First-principles data

HSE gives orthorhombic HfRb2Se3 (Cmcm, No. 63) a theoretical minimum direct band gap of 2.29 eV and a theoretical E_gap with SO coupling of 2.26 eV.

r²SCAN gives L10 GaTi (P4/mmm, No. 123) a particle elongation (Gibbs–Wulff construction) of 1.28, a flatness of the crystal's equilibrium form of 1, a relative area of the most exposed facet family in the Wulff construction of 47 %, a ⟨γ⟩_Wulff of 1.74 J m-2, a formation energy at a particle size of 5 nm of -0.312 eV per atom and a sphericity (Wulff construction) of 0.93.

r2SCAN+rVV10 gives orthorhombic SnHf2Sb3 (Pmn2_1, No. 31) a magnetization M of 0.00 Bohr magnetons per atom.

r²SCAN gives Pd8Al2Sb (C2/m) a magnetization M of 0.00 Bohr magnetons per atom.